DFT results

formula; symmetry; case; method; remark; result
FeRuCo6Ni6; No. 38; -; PBEsol; -; "near-Fermi-level density of states (DOS, window half-width ≈ 0.4 eV) 1.251 states/eV per atom; degree of spin polarisation around EF -35.72 %; highest spin magnetic moment among all atomic sites 2.210 μB; excess enthalpy over a mechanical mixture of I4mm RuCo3Ni3 and I4mm FeCo3Ni3 4.471 meV per atom"
La2AgCu4Ge3; No. 115; -; r2SCAN; -; near-Fermi-level density of states (DOS, window half-width ≈ 0.4 eV) 0.393 states/eV per atom
NbPb2; No. 70; -; r2SCAN; -; "near-Fermi-level density of states (DOS, window half-width ≈ 0.4 eV) 0.538 states/eV per atom; polycrystalline shear modulus in the Voigt-Reuss-Hill approximation 42.12 GPa; modulus of elasticity (Hill average) 109.2 GPa; Hill-averaged Poisson ratio 0.296; aggregate compressional wave velocity VP 3.552 km s⁻¹; transverse sound velocity vt of the polycrystalline aggregate 1.910 km s⁻¹"
Ta5GaSi2; No. 69; Cd substituting for Ga, substituted fraction x = 1/4; HSE06; -; near-Fermi-level density of states (DOS, window half-width ≈ 0.4 eV) 0.207 states/eV per atom
SrAg2GaSn; No. 107; neutral vacancy on the Sr sublattice, calculated in a cell of 25 atoms; PBEsol; -; near-Fermi-level density of states (DOS, window half-width ≈ 0.4 eV) 0.455 states/eV per atom
Ca2YAl9; R-3m; -; PBEsol; doubtful; near-Fermi-level density of states (DOS, window half-width ≈ 0.4 eV) 0.407 states/eV per atom
La2Ir2ZnPd; C2/m; -; vdW-DF; -; near-Fermi-level density of states (DOS, window half-width ≈ 0.4 eV) 0.551 states/eV per atom
Ba3PbSn2O9; P-3m1; -; PBEsol; -; near-Fermi-level density of states (DOS, window half-width ≈ 0.4 eV) 0.292 states/eV per atom
Sr2Ir3AgGe4; C222; neutral Ir vacancy (4-fold site), 30-atom cell; MS-B86bl; -; near-Fermi-level density of states (DOS, window half-width ≈ 0.4 eV) 0.558 states/eV per atom
SnW2MoS8; No. 187; Ta substituting for Mo, substituted fraction x = 1/4; rVV10; -; near-Fermi-level density of states (DOS, window half-width ≈ 0.4 eV) 0.156 states/eV per atom
ScPd5In2; I4/mmm; neutral N interstitial, 32-atom cell; HSE06; -; near-Fermi-level density of states (DOS, window half-width ≈ 0.4 eV) 0.263 states/eV per atom
Co4Al3Ga5; No. 215; -; WC; -; near-Fermi-level density of states (DOS, window half-width ≈ 0.4 eV) 0.612 states/eV per atom
La3Ru2Sn7; No. 10; -; HSE06; -; near-Fermi-level density of states (DOS, window half-width ≈ 0.4 eV) 0.488 states/eV per atom
theta-tantalum mononitride; No. 187; Pd substituting for Ta, substituted fraction x = 1/18; r2SCAN; -; near-Fermi-level density of states (DOS, window half-width ≈ 0.4 eV) 0.124 states/eV per atom
Ru2Co7Cu7; No. 156; Ir substituting for Co (site 5 of 7), Ir doping level: 14.3%; r2SCAN; -; "near-Fermi-level density of states (DOS, window half-width ≈ 0.4 eV) 0.674 states/eV per atom; degree of spin polarisation around EF -29.76 %; total spin magnetic moment of the cell 10.73 μB; highest spin magnetic moment among all atomic sites 1.981 μB"
Nb2W5Mo5; No. 12; neutral vacancy on the W sublattice (next to 6 Mo and 2 W), calculated in a cell of 36 atoms; vdW-DF-C09; -; near-Fermi-level density of states (DOS, window half-width ≈ 0.4 eV) 0.590 states/eV per atom
Cr; Pm-3n; -; HSE06; -; near-Fermi-level density of states (DOS, window half-width ≈ 0.4 eV) 0.402 states/eV per atom
CeS2; P4/nmm; I substituting for S (8-fold site), 1 in 16; optB86b-vdW; -; "near-Fermi-level density of states (DOS, window half-width ≈ 0.4 eV) 2.978 states/eV per atom; degree of spin polarisation around EF 28.22 %; highest spin magnetic moment among all atomic sites 0.391 μB"
Sc3PTe; No. 2; neutral vacancy on the Sc sublattice (site 3 of 3), calculated in a cell of 30 atoms; PBEsol; -; near-Fermi-level density of states (DOS, window half-width ≈ 0.4 eV) 0.829 states/eV per atom
La2AgBi; No. 123; neutral vacancy on the Bi sublattice, calculated in a cell of 32 atoms; LDA; -; near-Fermi-level density of states (DOS, window half-width ≈ 0.4 eV) 0.932 states/eV per atom
Ti4C3Sb; P63/mmc; P substituting for C (site 1 of 2), 16.7% P; LDA; -; near-Fermi-level density of states (DOS, window half-width ≈ 0.4 eV) 0.464 states/eV per atom
HfZr2TiC2N2; No. 12; -; HSE06; -; near-Fermi-level density of states (DOS, window half-width ≈ 0.4 eV) 0.256 states/eV per atom
V3W; No. 225; neutral vacancy on the vanadium sublattice (next to 8 V), calculated in a cell of 32 atoms; PBEsol; -; near-Fermi-level density of states (DOS, window half-width ≈ 0.4 eV) 1.318 states/eV per atom
MnSe; P63/mmc; (11-20) surface, 3.8 Å film; PBEsol; not the ground state; "near-Fermi-level density of states (DOS, window half-width ≈ 0.4 eV) 0.917 states/eV per atom; degree of spin polarisation around EF 16.89 %; highest spin magnetic moment among all atomic sites 3.687 μB"